DFT results

NaSCN [Pnma]
functional: r2SCAN meta-GGA
ε_inf: 2.67
minimum optical phonon frequency at q = 0: 39 cm⁻¹
highest Γ-point phonon frequency including LO–TO splitting: 2139 cm⁻¹
average polar-mode frequency ⟨ω⟩: 177 cm⁻¹

As2Rh [#14]
functional: r2SCAN meta-GGA
ε_inf: 24.86
minimum optical phonon frequency at q = 0: 103 cm⁻¹
maximum phonon frequency ω_max: 299 cm⁻¹

HgRb2Te2 [#36]
functional: r2SCAN meta-GGA
ε_inf: 6.34

Pb2ZnF6 [I4/mmm]
functional: r2SCAN meta-GGA
ε_inf: 3.30
minimum optical phonon frequency at q = 0: -60 cm⁻¹
highest Γ-point phonon frequency including LO–TO splitting: 518 cm⁻¹